DFT results

Within r²SCAN+U, brownmillerite Sr$_2$Fe$_2$O$_5$ (space group Ima2, No. 46) is found to have a magnetic moment of 0.00 μB/atom.

Sc7P3 (space group P63mc) was studied in DFT-r2SCAN, where its magnetic moment equals 0.11 μB/atom.